First-principles data

Ag6TaNbS8 (space group P-4m2)
functional: MACE-MPA-0 (machine-learned potential)
remark: without LO-TO splitting
highest zone-center phonon: 382 cm⁻¹

CsUZrTe5 (space group Pmma), +2.25% shear strain between [001] and [010]
functional: TM
density of states within about 0.4 eV of the Fermi level: 0.578 states/eV per atom
spin polarisation near the Fermi level: 51.42 %
largest spin moment on one atom: 2.013 μB